Calculated properties

DD-r2SCAN + one-dimensional multiphonon theory with HSE06 coupling run on 3C-SiC, manganese substituting for silicon (Mn(Si)), net magnetization 2 μB (q = +1), 3 μB (q = 0) (remark: from an extrapolated curve; other routes probably dominate; such values missed their lab check badly, and real capture can be far faster) finished: direct multiphonon capture cross-section at 300 K (electron capture at charge +1) = 3.1e-18 cm²
r2SCAN + one-dimensional multiphonon theory with HSE06 coupling run on diamond cubic Si, tellurium–indium complex (Te(Si)–In(Si)), net magnetization 0 μB (q = +1), 1 μB (q = 0) (remark: depends on the cell's size; near or past the s-wave limit, so it only shows fast capture; such values missed their lab check badly, and real capture can be far faster) finished: direct multiphonon capture cross-section at 300 K (electron capture at charge +1) = 4.7e-13 cm²
HISS + one-dimensional multiphonon theory with HSE06 coupling run on monoclinic HfO2 in P21/c, C on O's site next to Si on Hf's site, on the O site with 4 Hf neighbours at a mean 2.20 Å, net spin 0 μB at charge 0 and 1 μB at charge -1 (remark: it has rearranged away from the named sites; one charge is never the lowest (negative U); a lower electronic state was found; one vibration describes it poorly; from an extrapolated curve; near or past the s-wave limit, so it only shows fast capture; such values missed their lab check badly, and real capture can be far faster) finished: direct multiphonon capture cross-section at 300 K (electron capture at charge 0) = 1.3e-14 cm²
HISS + one-dimensional multiphonon theory with HSE06 coupling run on wurtzite AlN in P6_3mc, vacancy–germanium complex (V(N)–Ge(Al)), net magnetization 0 μB (q = +2), 1 μB (q = +1) (remark: from an extrapolated curve; other routes probably dominate; such values missed their lab check badly, and real capture can be far faster) finished: direct multiphonon capture cross-section at 300 K (electron capture at charge +2) = 6.4e-22 cm²
HSE06 + one-dimensional multiphonon theory run on wurtzite GaN, fluorine–phosphorus complex (F(i)–P(N)), net magnetization 1 μB (q = 0), 0 μB (q = -1) (remark: one charge is never the lowest (negative U); from an extrapolated curve; near or past the s-wave limit, so it only shows fast capture; such values missed their lab check badly, and real capture can be far faster) finished: direct multiphonon capture cross-section at 300 K (hole capture at charge -1) = 3.3e-14 cm², direct multiphonon capture cross-section at 150 K (hole capture at charge -1) = 4e-14 cm², direct multiphonon capture cross-section at 450 K (hole capture at charge -1) = 3.6e-14 cm², direct multiphonon capture coefficient at 300 K (hole capture at charge -1) = 3.3e-07 cm³/s, activation energy of the capture cross-section near 300 K (hole capture at charge -1) = 0.00 eV
r2SCAN + one-dimensional multiphonon theory with HSE06 coupling run on monoclinic ZrO2 in P21/c, Sb on Zr's site, net spin 0 μB at charge +1 and 1 μB at charge 0 (remark: one charge is never the lowest (negative U); the host also self-traps holes; such values missed their lab check badly, and real capture can be far faster) finished: direct multiphonon capture cross-section at 300 K (hole capture at charge 0) = 1.1e-20 cm²
r2SCAN + one-dimensional multiphonon theory with HSE06 coupling run on alpha-Al2O3 in R-3c, silver interstitial defect (Ag(i)), net magnetization 1 μB (q = +2), 0 μB (q = +1) (remark: the same atoms are lower as another defect; from an extrapolated curve; other routes probably dominate; depends on where the coupling is taken; such values missed their lab check badly, and real capture can be far faster) finished: direct multiphonon capture cross-section at 300 K (hole capture at charge +1) = 1.5e-21 cm²
r2SCAN + one-dimensional multiphonon theory with HSE06 coupling run on rutile GeO2 in P42/mnm, Os on Ge's site, net spin 0 μB at charge +2 and 1 μB at charge +1 (remark: other routes probably dominate; such values missed their lab check badly, and real capture can be far faster) finished: direct multiphonon capture cross-section at 300 K (hole capture at charge +1) = 3.7e-24 cm²
DD-r2SCAN + one-dimensional multiphonon theory with HSE06 coupling run on InGaZnO4 in P2/m, Ga on Zn's site next to a vacancy of Zn, with its cations ordered, net spin 1 μB at charge 0 and 0 μB at charge -1 (remark: one charge is never the lowest (negative U); such values missed their lab check badly, and real capture can be far faster) finished: direct multiphonon capture cross-section at 300 K (electron capture at charge 0) = 3.5e-19 cm²
HSE06 + one-dimensional multiphonon theory run on sinoite (Si2N2O), carbon substituting for nitrogen (C(N)), net magnetization 1 μB (q = 0), 0 μB (q = -1) (remark: other routes probably dominate; such values missed their lab check badly, and real capture can be far faster) finished: direct multiphonon capture cross-section at 300 K (hole capture at charge -1) = 4.9e-18 cm², direct multiphonon capture cross-section at 150 K (hole capture at charge -1) = 5.9e-18 cm², direct multiphonon capture cross-section at 450 K (hole capture at charge -1) = 8.2e-18 cm², direct multiphonon capture coefficient at 300 K (hole capture at charge -1) = 3.8e-11 cm³/s, activation energy of the capture cross-section near 300 K (hole capture at charge -1) = 0.02 eV
HISS + one-dimensional multiphonon theory with HSE06 coupling run on rutile TiO2 in P4_2/mnm, vanadium substituting for titanium, net magnetization 1 μB (q = 0), 2 μB (q = -1) (remark: depends on the cell's size; the host also self-traps holes; other routes probably dominate; depends on where the coupling is taken; such values missed their lab check badly, and real capture can be far faster) finished: direct multiphonon capture cross-section at 300 K (hole capture at charge -1) = 5.7e-20 cm²
HISS + one-dimensional multiphonon theory with HSE06 coupling run on tetragonal SrTiO3 in I4/mcm, Ni on Ti's site, net spin 1 μB at charge -1 and 2 μB at charge -2 (remark: one charge is never the lowest (negative U); a lower electronic state was found; depends on the cell's size; may include a distortion of the host itself; depends on where the coupling is taken; such values missed their lab check badly, and real capture can be far faster) finished: direct multiphonon capture cross-section at 300 K (electron capture at charge -1) = 2e-19 cm²
r2SCAN + one-dimensional multiphonon theory with HSE06 coupling run on HfSiO4 in I41/amd, Sb on Hf's site, net spin 0 μB at charge +1 and 1 μB at charge 0 (remark: one charge is never the lowest (negative U); from an extrapolated curve; other routes probably dominate; such values missed their lab check badly, and real capture can be far faster) finished: direct multiphonon capture cross-section at 300 K (electron capture at charge +1) = 9.8e-22 cm²
HSE06 + one-dimensional multiphonon theory run on zinc-blende ZnSe, phosphorus substituting for selenium (P(Se)), net magnetization 0 μB (q = +1), 1 μB (q = 0) (remark: one vibration describes it poorly; from an extrapolated curve; such values missed their lab check badly, and real capture can be far faster) finished: direct multiphonon capture cross-section at 300 K (hole capture at charge 0) = 4.3e-20 cm², direct multiphonon capture cross-section at 450 K (hole capture at charge 0) = 5.3e-18 cm², direct multiphonon capture coefficient at 300 K (hole capture at charge 0) = 5.3e-13 cm³/s, activation energy of the capture cross-section near 300 K (hole capture at charge 0) = 0.38 eV
r2SCAN + one-dimensional multiphonon theory with HSE06 coupling run on MgO in Fm-3m, Re on Mg's site, net spin 3 μB at charge +2 and 2 μB at charge +1 (remark: from an extrapolated curve; other routes probably dominate; such values missed their lab check badly, and real capture can be far faster) finished: direct multiphonon capture cross-section at 300 K (electron capture at charge +2) = 7.8e-24 cm²
HISS + one-dimensional multiphonon theory with HSE06 coupling run on monoclinic Ga2O3, hydrogen–vacancy complex (H(i)–V(Ga)), Ga site type: 4 × O at mean 1.84 Å, spin polarization 1 μB at q = -1 and 0 μB at q = -2, metastable minimum used for q = -2 (remark: the host also self-traps holes; from an extrapolated curve; other routes probably dominate; such values missed their lab check badly, and real capture can be far faster) finished: direct multiphonon capture cross-section at 300 K (hole capture at charge -2) = 6e-18 cm²
r2SCAN + one-dimensional multiphonon theory with HSE06 coupling run on zinc-blende GaAs in F-43m, N on As's site next to interstitial H, net spin 0 μB at charge +1 and 1 μB at charge 0 (remark: from an extrapolated curve; such values missed their lab check badly, and real capture can be far faster) finished: direct multiphonon capture cross-section at 300 K (hole capture at charge 0) = 3.9e-16 cm²
HISS + one-dimensional multiphonon theory with HSE06 coupling run on rutile SnO2 in P4_2/mnm, interstitial oxygen (O(i)), net magnetization 1 μB (q = +1), 0 μB (q = 0) (remark: other routes probably dominate; such values missed their lab check badly, and real capture can be far faster) finished: direct multiphonon capture cross-section at 300 K (hole capture at charge 0) = 8.5e-19 cm²
HISS + one-dimensional multiphonon theory with HSE06 coupling run on bixbyite In2O3 in Ia-3, Sn on In's site next to a vacancy of In, on the In site with 6 O neighbours at a mean 2.18 Å and the In site with 6 O neighbours at a mean 2.19 Å, net spin 2 μB at charge +2 and 1 μB at charge +1 (remark: other routes probably dominate; depends on where the coupling is taken; such values missed their lab check badly, and real capture can be far faster) finished: direct multiphonon capture cross-section at 300 K (electron capture at charge +2) = 4.3e-17 cm²
r2SCAN + one-dimensional multiphonon theory with HSE06 coupling run on zinc-blende SiGe in F-43m, P on Ge's site next to a vacancy of Si, an ordered alloy, net spin 2 μB at charge -1 and 1 μB at charge -2 (remark: the spin is unsure; such values missed their lab check badly, and real capture can be far faster) finished: direct multiphonon capture cross-section at 300 K (electron capture at charge -1) = 2.5e-16 cm²
HISS + one-dimensional multiphonon theory with HSE06 coupling run on wurtzite ZnO in P63mc, Mo on Zn's site, net spin 0 μB at charge +4 and 1 μB at charge +3 (remark: an unsure charge correction; from an extrapolated curve; other routes probably dominate; such values missed their lab check badly, and real capture can be far faster) finished: direct multiphonon capture cross-section at 300 K (electron capture at charge +4) = 2.7e-22 cm²